At the DFT-r2SCAN level, the Ba-Pt-Sn compound BaPtSn$_2$ in R-3m shows a Drude plasma frequency of 4.24 eV, a root-mean-square Fermi velocity of 7.49 ×10⁵ m/s, a product of electrical resistivity ρ and carrier mean free path λ of 20.9 ×10⁻¹⁶ Ω m², a minimum plasma frequency of 2.98 eV, an ω$_p$,max of 4.75 eV and an electrical resistivity times electron mean free path (ρ·λ) for transport along the best axis of 16.9 ×10⁻¹⁶ Ω m². At the DFT-r2SCAN level, Sc2InN in P63/mmc shows a Drude plasma frequency of 4.26 eV, a root-mean-square Fermi velocity of 4.66 ×10⁵ m/s, a product of electrical resistivity ρ and carrier mean free path λ of 13.6 ×10⁻¹⁶ Ω m², a minimum plasma frequency of 1.88 eV, an ω$_p$,max of 5.04 eV and an electrical resistivity times electron mean free path (ρ·λ) for transport along the best axis of 9.90 ×10⁻¹⁶ Ω m².